First-principles data

Calculations on KGaTe2 (I4/mcm) with hybrid DFT (HSE06) yield a calculated direct gap E$_g$,dir of 1.728 eV.